First-principles data

otherwise H-saturated Si(110) surface, band of the Si-H stretch of SiH bonded to Ge and two Si (one mode per cell) beside the reacting site before the step B2H6(g) → BH3* + BH3(g) (at two bonded surface atoms (bare Ge and bare Ge)), 1.3 nm² cell by r²SCAN+rVV10 (remark: not checked against measurements) → integrated IR absorption intensity per cell, polarised along the surface normal 10 km/mol
(0001) surface of β-Si3N4 bearing 6.0 NH2 and 6.0 NH per square nanometer, band of the rock of CH3 bonded to N (the 2nd highest in wavenumber of 3 such; one mode per cell) at the reacting site after the step N-Hf(NH2)(NMe2)2* + NH3 → N-Hf(NH2)2(NMe2)* + HNMe2 (earlier: Hf(NMe2)4 binds at N-H and loses NMe2 as HNMe2, then NH3 replaces the grafted group's NMe2 with NH2, releasing HNMe2), 1.5 nm² cell by PBEsol (remark: not checked against measurements; another conformer than in r2SCAN+rVV10; the product may have lower forms; rough, from few k-points) → infrared band strength per cell, summed over the two in-plane axes 4.1 km/mol